Computed values

Task: estimate the DFT (r2SCAN) result for cubic calcium scandate (CaSc2O4) (space group No. 227).
Answer: conduction-band effective mass 0.88 m_0